Relaxed structures from a DFT study of these cases:
- an O vacancy with added 2 H near the interface of Si4O5N2 on Si(001)
- an O vacancy near the interface of Si4O5N2 on Si(001)

They can include metastable forms and reference structures, such as a clean host or a free molecule. Learned potentials proposed many of the starting structures, and made any amorphous part.

A periodic cell (H8N22O53Si154), relaxed in r2SCAN:
237
Lattice="11.5491 0 0 0 11.5491 0 -0.5436 -0.5228 28.8671" pbc="T T T"
O 10.892 7.362 0.172
O 3.285 11.322 0.33
O 0.378 11.353 0.31
Si 10.284 11.411 0.527
Si 9.281 3.869 0.601
O 5.126 6.039 0.59
Si 4.549 7.551 0.649
Si 4.928 11.269 0.638
Si 2.214 3.581 0.693
Si 5.208 3.307 0.839
Si 9.45 7.471 1.024
Si 2.255 7.595 1.03
Si 1.829 11.356 1.131
Si 9.546 1.794 1.812
O 5.567 8.093 1.8
Si 5.46 5.261 2.041
Si 1.783 5.537 2.045
Si 9.53 9.59 1.993
Si 5.476 1.472 2.136
Si 1.829 1.831 2.24
Si 9.35 5.537 2.249
Si 5.524 9.672 2.288
Si 1.798 9.428 2.39
Si 7.573 1.718 3.266
Si 11.338 1.852 3.409
Si 7.367 5.62 3.432
Si 11.383 5.555 3.433
Si 7.594 9.656 3.41
Si 3.64 5.564 3.516
Si 11.323 9.449 3.53
Si 3.688 1.718 3.634
Si 3.677 9.556 3.739
Si 7.481 3.648 4.727
Si 7.478 7.613 4.721
Si 7.566 -0.062 4.831
Si 11.337 7.488 4.819
Si 11.348 11.444 4.788
Si 3.685 3.679 4.912
Si 11.355 3.692 4.853
Si 3.685 7.508 4.881
Si 3.633 11.438 5.051
Si 9.39 7.519 6.143
Si 1.723 3.663 6.218
Si 5.633 3.659 6.205
Si 9.395 3.687 6.158
Si 1.718 7.514 6.185
Si 5.623 7.545 6.194
Si 5.641 11.418 6.23
Si 9.463 11.432 6.199
Si 1.656 11.42 6.25
Si 5.634 5.603 7.545
Si 9.399 5.608 7.539
Si 1.692 9.454 7.526
Si 9.43 9.463 7.512
Si 1.705 1.77 7.601
Si 5.612 1.765 7.592
Si 9.438 1.783 7.571
Si 1.72 5.597 7.561
Si 5.602 9.468 7.553
Si 7.521 1.744 8.943
Si 3.66 1.754 8.904
Si 3.674 5.585 8.886
Si 7.515 5.601 8.946
Si 11.337 5.599 8.917
Si 3.629 9.465 8.859
Si 7.522 9.465 8.908
Si 11.346 9.458 8.898
Si 11.351 1.76 8.953
Si 3.643 -0.176 10.234
Si 3.632 7.534 10.208
Si -0.186 -0.186 10.298
Si 7.509 -0.181 10.309
Si -0.19 3.669 10.296
Si 3.66 3.66 10.273
Si 7.505 3.659 10.285
Si -0.187 7.551 10.258
Si 7.513 7.551 10.271
Si 1.77 -0.174 11.646
Si 5.529 -0.19 11.618
Si 5.578 3.65 11.639
Si 9.425 3.611 11.621
Si 1.743 7.508 11.626
Si 5.538 7.577 11.563
Si 9.451 7.562 11.613
Si 9.443 -0.195 11.666
Si 1.743 3.648 11.656
Si 9.479 5.579 12.845
Si 5.547 5.653 12.873
Si 5.534 1.704 13.004
Si 9.425 1.714 13.043
Si 1.721 5.574 13.001
Si 1.834 9.44 12.987
Si 9.43 9.446 13.047
Si 5.524 9.452 12.998
Si 1.724 1.726 13.055
Si 7.536 5.674 14.073
Si -0.256 5.444 14.308
Si 3.689 5.639 14.315
Si -0.088 9.407 14.285
Si 7.453 1.62 14.351
Si -0.208 1.7 14.436
Si 3.649 1.793 14.441
Si 7.422 9.443 14.358
Si 3.688 9.421 14.506
Si 7.37 3.737 15.288
Si -0.108 7.417 15.519
Si 7.585 7.456 15.592
Si -0.24 11.256 15.744
Si 3.659 -0.13 15.816
Si 3.636 3.786 15.771
Si 7.465 -0.264 15.875
Si -0.278 3.596 15.852
Si 3.765 7.438 15.872
Si 9.56 8.052 16.718
Si 9.07 3.739 16.812
Si 5.691 4.379 16.8
Si 1.7 6.9 16.93
Si 9.432 10.439 16.939
Si 1.65 0.161 17.031
H 1.631 1.66 17.029
Si 5.824 6.748 16.955
Si 1.704 4.364 17.055
Si 5.523 -0.131 17.287
N 9.148 5.211 17.521
O 8.338 2.425 17.675
O 1.417 7.887 18.24
O 5.285 10.046 18.221
O 6.14 3.829 18.323
N 5.678 1.24 18.435
N 9.75 7.734 18.433
O 1.979 3.675 18.548
O 6.25 7.002 18.529
Si 6.973 2.451 18.551
O 9.483 10.41 18.639
Si 9.647 6.039 18.816
H 10.227 1.626 18.865
Si 1.82 -0.017 19.371
O 11.112 5.561 19.43
Si 9.342 8.996 19.483
N 3.531 -0.076 19.635
Si 4.401 9.966 19.594
Si 1.787 8.398 19.715
O 3.391 8.703 19.707
Si 4.559 1.321 19.782
Si 7.119 7.1 19.894
N 7.75 8.729 20.045
N 1.064 1.516 20.076
O 7.507 2.254 20.074
Si 1.968 3.097 20.054
N 8.502 6.047 20.12
N 1.132 10.032 20.076
Si 10.913 1.598 20.151
N 3.523 2.554 20.579
O 1.31 7.166 20.719
H 9.499 -0.115 20.832
Si 0.4 5.754 20.793
O 5.418 9.847 20.85
O 7.699 -0.271 20.949
O 10.477 0.087 20.887
O 10.277 9.146 20.881
O 1.324 4.358 20.951
H 6.131 6.881 20.955
Si 7.009 9.79 21.13
O 10.251 2.633 21.182
Si -0.104 10.215 21.22
N 5.408 1.181 21.333
Si 7.082 1.235 21.264
Si 8.998 5.744 21.709
N 10.733 5.897 22.037
H 2.966 0.532 22.102
Si 3.923 1.639 22.08
O 8.54 4.276 22.253
Si 9.197 2.827 22.424
O 7.977 1.752 22.507
O 8.112 6.792 22.573
O 7.284 9.329 22.665
O 0.472 10.562 22.678
O 5.627 7.459 23.383
Si 7.211 7.861 23.355
O 3.98 2.091 23.646
H 1.297 4.826 23.733
Si 10.946 6.201 23.724
O 10.039 2.607 23.761
O 10.791 7.798 24.05
Si 0.962 11.001 24.209
H 7.038 4.468 24.318
N 0.84 5.5 24.333
O 3.205 8.13 24.327
O 2.467 0.039 24.378
O 9.638 5.594 24.486
O -0.011 0.652 24.659
Si 4.681 7.543 24.696
Si 3.573 1.11 24.926
N 7.814 7.79 24.955
Si 10.423 1.746 25.064
N 0.848 9.551 25.098
N 7.095 4.996 25.178
Si 8.369 6.129 25.342
Si 10.875 8.806 25.328
O 4.88 0.303 25.435
O 4.579 6.056 25.376
O 9.764 9.974 25.412
Si 2.171 8.563 25.525
O 9.163 0.964 25.701
N 5.343 8.648 25.834
Si 1.335 5.606 25.987
N 7.239 10.578 26.038
O 3.013 2.029 26.128
O 10.972 2.828 26.098
Si 7.021 8.858 26.067
Si 5.717 5.183 26.177
O 1.781 7.146 26.21
Si 8.865 11.03 26.278
O 2.471 4.541 26.436
O 2.93 9.453 26.627
Si 5.9 -0.054 26.669
O 10.849 7.968 26.705
N 5.09 3.709 26.805
Si 3.394 3.344 27.04
N -0.003 5.324 27.036
N 8.85 6.197 26.967
Si 4.408 9.137 27.177
O 6.461 1.324 27.307
Si -0.39 3.696 27.433
O 6.272 6.07 27.43
Si 10.438 6.573 27.439
O 7.414 8.413 27.584
Si 6.08 2.786 27.933
N 5.071 10.561 27.89
O 9.199 10.965 27.861
Si 7.603 6.827 27.975
O 0.739 2.89 28.238
O 4.295 7.909 28.203
O 7.461 3.457 28.44
O 9.922 3.709 28.435
H 1.199 7.311 28.538
N 3.199 3.01 28.747

A periodic cell (H8N22O53Si154, charge +2), relaxed in HSE06:
237
Lattice="11.5491 0 0 0 11.5491 0 -0.5436 -0.5228 28.8671" pbc="T T T"
O 10.91 7.299 0.16
O 0.394 11.347 0.335
O 3.298 11.31 0.348
Si 9.299 3.822 0.557
O 5.141 6.031 0.607
Si 10.306 11.397 0.558
Si 2.205 3.576 0.726
Si 4.564 7.54 0.676
Si 4.936 11.254 0.652
Si 5.173 3.289 0.849
Si 9.477 7.446 1.02
Si 2.271 7.578 1.056
Si 1.846 11.347 1.149
Si 9.569 1.782 1.828
O 5.575 8.078 1.831
Si 5.471 5.243 2.047
Si 9.562 9.565 2
Si 5.482 1.459 2.149
Si 1.811 5.527 2.081
Si 9.402 5.498 2.219
Si 1.851 1.818 2.266
Si 5.541 9.659 2.301
Si 1.817 9.418 2.404
Si 7.588 1.708 3.268
Si 11.358 1.847 3.426
Si 11.407 5.544 3.448
Si 7.406 5.587 3.41
Si 7.62 9.638 3.407
Si 3.668 5.559 3.537
Si 11.345 9.437 3.543
Si 3.707 1.709 3.657
Si 3.696 9.552 3.751
Si 7.502 3.634 4.731
Si 7.507 7.589 4.704
Si 7.588 -0.077 4.825
Si 11.359 7.479 4.829
Si 11.366 11.436 4.793
Si 3.709 3.674 4.927
Si 11.379 3.686 4.87
Si 3.708 7.506 4.892
Si 3.651 11.429 5.066
Si 9.408 7.513 6.14
Si 1.75 3.664 6.235
Si 5.656 3.653 6.215
Si 9.414 3.682 6.163
Si 1.741 7.513 6.193
Si 5.654 7.538 6.187
Si 5.668 11.408 6.226
Si 9.481 11.427 6.196
Si 1.671 11.416 6.256
Si 5.655 5.605 7.544
Si 9.42 5.609 7.537
Si 1.712 9.455 7.533
Si 5.628 9.462 7.549
Si 9.448 9.46 7.505
Si 5.634 1.75 7.59
Si 1.728 1.763 7.607
Si 9.457 1.776 7.567
Si 1.747 5.604 7.573
Si 3.684 1.734 8.907
Si 7.543 1.739 8.936
Si 11.368 1.76 8.948
Si 3.702 5.603 8.896
Si 7.535 5.608 8.94
Si 11.356 5.608 8.915
Si 3.655 9.472 8.858
Si 7.545 9.469 8.903
Si 11.36 9.462 8.895
Si 3.688 3.654 10.245
Si 3.663 7.561 10.223
Si -0.172 -0.182 10.295
Si 3.663 -0.187 10.262
Si 7.528 -0.181 10.305
Si -0.172 3.675 10.281
Si 7.526 3.661 10.262
Si -0.171 7.561 10.257
Si 7.533 7.559 10.265
Si 5.566 -0.183 11.636
Si 1.774 3.64 11.617
Si 9.439 3.623 11.601
Si 5.602 3.659 11.607
Si 1.758 7.527 11.624
Si 5.577 7.622 11.578
Si 9.464 7.573 11.606
Si 1.768 -0.189 11.662
Si 9.459 -0.18 11.661
Si 9.487 5.587 12.829
Si 5.553 5.664 12.823
Si 1.765 5.566 12.945
Si 1.745 1.737 13.034
Si 5.565 1.734 12.989
Si 9.436 1.735 13.03
Si 1.819 9.432 13.031
Si 9.445 9.462 13.037
Si 5.59 9.487 13.059
Si 7.524 5.721 14.03
Si -0.205 5.419 14.233
Si 3.713 5.65 14.275
Si -0.135 9.368 14.326
Si -0.193 1.703 14.407
Si 7.477 1.693 14.358
Si 3.675 1.807 14.402
Si 7.519 9.543 14.435
Si 3.707 9.443 14.502
Si 7.345 3.816 15.298
Si -0.117 7.348 15.511
Si 7.531 7.502 15.563
Si 3.639 3.791 15.717
Si -0.225 11.254 15.711
Si 3.728 -0.099 15.79
Si -0.261 3.6 15.82
Si 3.767 7.451 15.829
Si 7.526 -0.129 15.95
Si 9.083 3.864 16.762
Si 5.638 4.419 16.799
Si 9.492 7.077 16.753
Si 1.695 0.246 16.914
Si 1.725 6.845 16.852
Si 5.793 6.771 16.937
H 1.634 1.742 16.975
Si 1.725 4.368 16.998
Si 9.553 -0.17 17.251
Si 5.549 -0.052 17.312
N 9.295 5.439 17.425
O 8.363 2.783 17.851
H 9.885 1.082 18.002
O 1.471 7.783 18.221
O 5.285 10.117 18.235
O 6.045 3.922 18.353
N 9.758 7.66 18.406
N 5.675 1.322 18.454
O 2.019 3.758 18.529
O 6.274 6.993 18.502
O 9.595 10.291 18.504
Si 6.935 2.595 18.623
Si 9.675 6.034 18.953
H 0.359 9.889 19.067
Si 1.877 0.068 19.233
Si 9.336 8.961 19.389
O 11.107 5.474 19.488
Si 4.42 9.986 19.608
N 3.522 -0.064 19.654
Si 1.863 8.253 19.678
O 3.394 8.722 19.738
Si 4.564 1.354 19.805
N 1.033 9.988 19.84
Si 7.111 7.098 19.884
N 1.081 1.588 19.982
Si 2.02 3.185 20.018
N 7.767 8.72 20.003
O 7.433 2.315 20.136
N 8.467 5.973 20.138
Si 11.131 1.472 20.643
N 3.52 2.581 20.573
O 1.33 7.114 20.721
O 10.337 9.059 20.758
O 5.415 9.792 20.85
O 7.591 -0.268 20.878
Si 0.391 5.719 20.853
H 6.115 6.894 20.938
O 10.63 0.025 20.967
O 1.334 4.346 20.981
Si 7.019 9.782 21.109
O 10.194 2.596 21.181
Si -0.134 10.159 21.221
Si 7.042 1.209 21.269
N 5.361 1.178 21.353
Si 8.97 5.714 21.756
H 2.867 0.612 22.081
Si 3.892 1.66 22.1
N 10.713 5.881 22.053
O 8.519 4.238 22.265
O 7.925 1.707 22.531
Si 9.122 2.782 22.481
O 8.074 6.782 22.549
O 7.309 9.308 22.629
O 0.694 10.358 22.572
O 5.617 7.471 23.38
Si 7.198 7.861 23.36
O 3.968 2.075 23.662
O 10.036 2.558 23.756
H 1.176 4.701 23.775
Si 10.93 6.189 23.753
O 10.788 7.782 24.055
Si 1.024 10.905 24.153
H 7.002 4.461 24.323
N 0.825 5.475 24.321
O 3.21 8.105 24.339
O 2.492 0.003 24.364
O -0.03 0.55 24.415
O 9.596 5.582 24.452
Si 4.689 7.532 24.713
Si 3.588 1.077 24.946
N 7.805 7.779 24.949
Si 10.494 1.656 25.025
N 0.862 9.506 25.094
N 7.08 4.981 25.183
Si 8.345 6.116 25.347
O 4.9 0.278 25.432
O 4.589 6.046 25.382
Si 10.888 8.768 25.354
Si 2.181 8.51 25.545
O 9.777 9.925 25.461
O 9.254 0.908 25.715
N 5.347 8.64 25.845
O -0.388 2.698 26.032
Si 1.325 5.554 25.983
O 3.025 1.986 26.144
Si 7.024 8.849 26.078
N 7.257 10.568 26.055
Si 5.712 5.167 26.197
O 1.778 7.088 26.202
Si 8.888 10.996 26.318
O 2.455 4.483 26.407
O 2.927 9.398 26.649
Si 5.91 -0.069 26.683
O 10.884 7.899 26.701
N 5.08 3.696 26.818
Si 3.389 3.315 27.049
N -0.026 5.242 27.005
N 8.85 6.18 26.956
Si 4.415 9.119 27.198
O 6.459 1.318 27.308
Si -0.388 3.6 27.382
O 6.284 6.054 27.436
Si 10.444 6.51 27.433
O 7.428 8.392 27.582
N 5.071 10.551 27.896
O 9.208 10.948 27.896
Si 6.051 2.764 27.957
Si 7.615 6.81 27.979
O 9.814 3.538 28.223
O 4.32 7.904 28.235
O 0.682 2.87 28.315
O 7.393 3.446 28.532
H 1.211 7.263 28.56
N 3.171 3.003 28.751

A periodic cell (H8N22O53Si154, charge +1, net moment 1 μB), relaxed in HSE06:
237
Lattice="11.5491 0 0 0 11.5491 0 -0.5436 -0.5228 28.8671" pbc="T T T"
O 10.907 7.31 0.159
O 0.388 11.348 0.343
O 3.292 11.308 0.351
Si 9.294 3.827 0.559
O 5.138 6.03 0.609
Si 4.933 11.251 0.643
Si 10.298 11.389 0.565
Si 2.212 3.585 0.738
Si 4.565 7.541 0.672
Si 5.171 3.291 0.843
Si 9.472 7.448 1.012
Si 2.272 7.58 1.056
Si 1.841 11.349 1.152
Si 9.568 1.782 1.827
O 5.575 8.079 1.828
Si 5.469 5.242 2.048
Si 9.559 9.56 2.008
Si 5.48 1.458 2.143
Si 1.815 5.533 2.091
Si 9.396 5.503 2.22
Si 1.853 1.82 2.269
Si 5.539 9.66 2.297
Si 1.815 9.418 2.406
Si 7.586 1.708 3.265
Si 11.357 1.845 3.426
Si 11.403 5.544 3.449
Si 7.404 5.588 3.413
Si 7.615 9.637 3.41
Si 3.671 5.56 3.544
Si 11.343 9.434 3.547
Si 3.71 1.705 3.657
Si 3.696 9.551 3.75
Si 7.5 3.633 4.731
Si 7.503 7.589 4.708
Si 7.586 -0.076 4.826
Si 11.357 7.476 4.833
Si 11.365 11.434 4.794
Si 3.709 3.671 4.928
Si 11.377 3.684 4.87
Si 3.709 7.507 4.896
Si 3.651 11.426 5.068
Si 9.406 7.511 6.144
Si 5.655 3.65 6.216
Si 1.748 3.66 6.233
Si 9.412 3.679 6.164
Si 1.74 7.511 6.195
Si 5.653 7.537 6.193
Si 5.668 11.405 6.23
Si 9.479 11.425 6.198
Si 1.67 11.413 6.257
Si 5.654 5.601 7.546
Si 9.417 5.605 7.538
Si 1.71 9.452 7.534
Si 9.446 9.458 7.509
Si 5.633 1.747 7.594
Si 1.726 1.76 7.608
Si 9.456 1.774 7.571
Si 1.744 5.599 7.571
Si 5.628 9.461 7.555
Si 3.682 1.731 8.909
Si 7.541 1.736 8.941
Si 3.699 5.595 8.893
Si 7.534 5.603 8.943
Si 11.355 5.603 8.915
Si 3.653 9.469 8.861
Si 7.545 9.465 8.909
Si 11.359 9.459 8.898
Si 11.367 1.756 8.952
Si 3.684 3.651 10.247
Si 3.658 7.552 10.218
Si -0.172 -0.186 10.299
Si 7.527 -0.184 10.312
Si -0.174 3.671 10.285
Si 7.525 3.658 10.268
Si -0.172 7.555 10.257
Si 7.532 7.553 10.268
Si 3.66 11.359 10.264
Si 5.562 -0.187 11.64
Si 1.772 3.635 11.622
Si 9.44 3.618 11.606
Si 5.596 3.656 11.609
Si 1.759 7.519 11.623
Si 5.568 7.612 11.573
Si 9.465 7.565 11.608
Si 1.767 -0.194 11.667
Si 9.459 -0.185 11.667
Si 9.492 5.581 12.836
Si 5.547 5.659 12.828
Si 1.742 1.733 13.04
Si 5.557 1.734 12.991
Si 9.439 1.731 13.035
Si 1.763 5.561 12.951
Si 1.821 9.422 13.03
Si 9.445 9.452 13.039
Si 5.576 9.473 13.051
Si 7.522 5.715 14.029
Si -0.202 5.41 14.246
Si 3.709 5.645 14.285
Si -0.129 9.357 14.324
Si -0.191 1.692 14.418
Si 7.471 1.688 14.351
Si 3.671 1.801 14.412
Si 7.503 9.525 14.417
Si 3.704 9.44 14.51
Si 7.353 3.811 15.296
Si -0.111 7.343 15.518
Si 7.533 7.494 15.562
Si 3.635 3.789 15.728
Si -0.215 11.236 15.708
Si 3.706 -0.101 15.804
Si -0.247 3.592 15.835
Si 3.761 7.446 15.839
Si 7.497 -0.151 15.914
Si 9.095 3.864 16.761
Si 5.643 4.41 16.797
Si 9.495 7.078 16.762
H 1.621 1.734 16.927
Si 1.722 6.847 16.882
Si 5.794 6.764 16.938
Si 1.685 0.236 16.953
Si 1.734 4.36 17.041
Si 9.516 -0.197 17.185
Si 5.541 -0.055 17.312
N 9.304 5.438 17.423
O 8.358 2.785 17.825
H 9.81 1.079 17.886
O 1.465 7.81 18.227
O 5.287 10.109 18.225
O 6.053 3.915 18.347
N 5.69 1.318 18.445
N 9.758 7.658 18.408
O 9.539 10.274 18.439
O 6.283 6.979 18.497
Si 6.946 2.587 18.617
O 2.042 3.752 18.551
Si 9.686 6.031 18.958
H 0.391 9.931 19.061
Si 1.877 0.132 19.289
Si 9.337 8.975 19.381
O 11.12 5.476 19.484
N 3.545 -0.05 19.644
Si 4.416 9.993 19.602
Si 1.847 8.287 19.693
O 3.39 8.73 19.736
Si 4.587 1.358 19.814
N 1.047 10.014 19.849
Si 7.121 7.088 19.882
N 1.12 1.581 20.015
Si 2.011 3.134 20.045
N 7.768 8.708 19.997
O 7.462 2.308 20.119
N 8.472 5.96 20.136
Si 10.927 1.563 20.204
N 3.556 2.588 20.585
O 1.329 7.123 20.718
O 10.333 9.113 20.731
O 10.626 0.096 20.845
O 5.417 9.787 20.84
O 7.6 -0.282 20.861
Si 0.411 5.71 20.852
H 6.121 6.88 20.931
O 1.364 4.358 20.978
Si 7.021 9.777 21.096
Si -0.175 10.274 21.18
Si 7.087 1.206 21.264
O 10.316 2.613 21.276
N 5.403 1.184 21.356
Si 8.976 5.685 21.754
N 10.719 5.882 22.048
H 2.935 0.583 22.087
Si 3.926 1.66 22.097
O 8.536 4.217 22.271
O 7.991 1.689 22.508
Si 9.204 2.767 22.464
O 8.077 6.76 22.551
O 7.305 9.295 22.618
O 0.634 10.406 22.564
Si 7.199 7.848 23.344
O 5.616 7.461 23.375
O 3.982 2.08 23.665
Si 10.93 6.189 23.741
O 9.98 2.604 23.846
H 1.141 4.672 23.785
O 10.786 7.778 24.064
Si 0.991 10.932 24.126
N 0.825 5.471 24.317
O 3.211 8.109 24.328
O 2.467 0.022 24.356
H 7.043 4.417 24.35
O -0.055 0.559 24.465
O 9.604 5.584 24.459
Si 4.686 7.531 24.702
Si 3.574 1.081 24.931
N 7.798 7.777 24.941
Si 10.476 1.672 25.055
N 0.858 9.52 25.074
N 7.085 4.98 25.186
Si 8.349 6.119 25.338
Si 10.889 8.777 25.347
O 4.879 0.271 25.433
O 4.588 6.049 25.384
Si 2.172 8.523 25.523
O 9.767 9.923 25.468
O 9.25 0.917 25.777
N 5.342 8.64 25.839
Si 1.321 5.562 25.974
O 3.024 1.992 26.142
O -0.377 2.694 26.073
Si 7.019 8.85 26.066
N 7.25 10.569 26.053
Si 5.714 5.169 26.19
O 1.772 7.099 26.185
Si 8.882 10.993 26.328
O 2.452 4.494 26.416
O 2.92 9.397 26.641
Si 5.898 -0.07 26.672
O 10.889 7.917 26.706
N 5.078 3.701 26.818
Si 3.386 3.32 27.042
N -0.022 5.257 27.012
N 8.852 6.194 26.951
Si 4.407 9.117 27.187
O 6.444 1.315 27.306
Si -0.388 3.617 27.396
O 6.283 6.053 27.436
Si 10.445 6.525 27.427
O 7.417 8.396 27.575
Si 6.046 2.764 27.949
N 5.063 10.547 27.892
O 9.187 10.913 27.913
Si 7.613 6.816 27.968
O 9.81 3.57 28.237
O 4.313 7.905 28.232
O 0.666 2.891 28.352
O 7.389 3.437 28.534
H 1.212 7.261 28.56
N 3.169 3.006 28.749
